DFT results

Task: estimate the r²SCAN on HSE06 geometries result for the Zr$_\text{Hf}$-Cu$_\text{i}$ complex in monoclinic hafnium oxide in P2$_{1}$/c (charge 0, spin 1/2, about C1 symmetry, nucleus: Cu with 3 O at 1.95 to 2.19 Å, 1 Zr at 2.55 Å and 3 Hf at 2.63 to 2.74 Å, part of the defect, 2.55 Å from the atom with the most spin) (remark: not checked against measurements; this charge is never the stable one).
Answer: copper-63 quadrupolar coupling constant -39.8 MHz